tetragonal P42/nmc Hf0.5Zr0.5O2 with Co substituting 6.25% of the cation sites and charge-compensating vacancies on 3.12% of the O sites, fully relaxed Hf15Zr15Co2O62 supercell, one special quasi-random structure by HSE06 on r²SCAN+rVV10 geometries (remark: not checked against measurements) → calculated VBM–CBM gap (counting any defect levels) 4.74 eV
surface reaction cyclo[CCHCHCHCHCH]* → cyclo[CCCHCHCHCH]* + H* over the Si-terminated (110) plane of Mo3Si by RPBE//rev-vdW-DF2 (remark: not checked against measurements) → ΔE_rxn (species adsorbed separately) 0.28 eV
zinc(II) oxide (space group P63mc, hexagonal), (0001) intrinsic stacking fault with ...ABABCBCB... stacking, 2% biaxial tensile strain in the plane, periodic repeat of 48 Å by TASK on r²SCAN geometries (remark: not checked against measurements) → calculated band gap reduction 0.057 eV, VBM shift relative to the perfect crystal 0.033 eV, conduction band offset relative to the perfect crystal (positive upward) -0.024 eV
H-atom loss on electron ionization of gaseous WH2Cl3 (products: WHCl3⁺ + H + 2 e⁻) by CCSD(T)//ωB97X-D3(BJ) (remark: not checked against measurements; a structure keeps a stray imaginary mode) → thermochemical threshold at 0 K 10.43 eV
amorphous InGaZnO4, In atom (neighbours O at 2.04, 2.04, 2.14, 2.15 and 2.31 Å; nearest metal Ga at 2.84 Å; 2.7 Å from the defect) at interstitial H (charge +1; as a hydroxyl; nearest metals Ga at 2.4 Å, Ga at 2.6 Å, In at 2.7 Å, In at 2.8 Å and In at 2.8 Å) by HSE06 on r²SCAN geometries (remark: such values missed their lab check, which had only other elements; a learned potential made the glass) → indium-115 quadrupolar coupling C_Q 240 MHz, electric-field-gradient (EFG) asymmetry η 0.68
third intermediate in the aqueous cleavage of the Si-O bond of Si(NH2)2(OH)-OSiH3 (a cluster model of silicon oxynitride) by water, 3 further explicit waters, in pure water, associative path; at this point: adduct by ωB97M-V/SMD//B3LYP-D4 → Si-O Wiberg bond order (bond to the leaving group) 0.56, net atomic charge of the silicon centre from intrinsic atomic orbitals 1.79 e, IAO charge on the leaving O -1.04 e
Ru vacancy in a stack of amorphous Al2O3 between Ru(0001) electrodes, interface 1, electrode-side interfacial plane, coordination 1 O + 9 Ru, 10.5×10^13 cm^-2 by DFT-r2SCAN (remark: one site in one model; includes a wider rearrangement of the stack; only its sign was checked against measurements) → shift of the metal/oxide barrier for electrons (positive toward higher effective work function) -0.07 eV
gaseous GeCl3(OiPr), name: trichloro(isopropoxy)germane by ωB97X-D3(BJ) → largest ∠Cl–Ge–O 111 deg
dried amorphous SiO2, with strained, exposed Si and 1.4 free OH per nm², reaction [C6H6N]* + Ru(tmm)(CO)3 → [C6H6N]Ru(tmm)(CO)2* + CO (Ru(tmm)(CO)3 = tricarbonyl(trimethylenemethane)ruthenium) at a full inhibitor layer of aniline (bound by aniline → C6H6N* + H*; 1.4 per nm²), less one molecule per cell,, 1.45 nm² cell, gas at 10 Pa by transition-state theory on optB88-vdW//r²SCAN+rVV10 (remark: not checked against measurements; an unconfirmed saddle; one patch of a glass that a learned potential made; the separated products may be too high; the slab has a lower form; with estimated vibrations) → log10 of the site-normalised net rate (s⁻¹) at 150 °C, parallel reactions not considered -16.4, log10 of the site-normalised net rate (s⁻¹) at 250 °C, parallel reactions not considered -13.4, log10 of the site-normalised net rate (s⁻¹) at 350 °C, parallel reactions not considered -11.4
silicon triboride (space group Imma, orthorhombic) by r²SCAN+rVV10//rev-vdW-DF2 (remark: not checked against measurements) → enthalpy of formation at 298 K (harmonic approximation) -0.044 eV atom⁻¹
α-PbO2-type TiO2 with 1 Al for Ti and 1 V for Ti in 8 formula units, lowest arrangement found, stress-free by DFT (LDA) (remark: the same calculation in r2SCAN+rVV10 missed its lab check; these methods wrongly put other TiO2 phases below rutile; the α-PbO2-type cell's phonons weren't tested) → total energy with respect to the rutile phase -36.8 meV per formula unit
dissociation of adsorbed Ru(CH3C(CH)C(CH2)CH3) into Ru* and CH3C(CH)C(CH2)CH3* on Ru(0001) by r²SCAN+rVV10//rev-vdW-DF2 (remark: this method puts whole depositions too far uphill) → ΔE_rxn (species adsorbed separately) -0.39 eV